IrCu5Al4 [C2/m], (010) surface, 8.0 Å film / PET-OMat-S (machine-learned potential) / surface energy γ 1.36 J/m^2
(11-20)-oriented HfN2Ti surface [No. 187], 4.6 Å thin film / GGA-PBE / surface energy γ 2.51 J/m^2
thortveitite (scandium disilicate), (110) face, 15.2 Å thin film / SevenNet-0+D3(BJ) (machine-learned potential) / surface energy γ 1.15 J/m^2
Li2SnN2 [P-3m1], (11-20) surface, 4.9 Å film / r²SCAN / surface energy γ 1.67 J/m^2
(110)-oriented CoCuNi surface [No. 107], 3.5 Å thin film / MACE-MPA-0 (machine-learned potential) / surface energy γ 1.98 J/m^2
zirconium nitride (ZrN) [No. 194], (10-10) face, 11.0 Å thin film / revPBE (remark: doubtful: it includes the strain energy of another functional's geometry) / surface energy γ 1.39 J/m^2
(010)-oriented Cd4SSe3 surface [No. 8], 6.4 Å thin film / revPBE+D3(BJ) (remark: doubtful: it includes the strain energy of another functional's geometry) / surface energy γ 0.61 J/m^2
cubic BAs [F-43m], (110) surface, 5.1 Å film / GGA-PBE / surface energy γ 1.49 J/m^2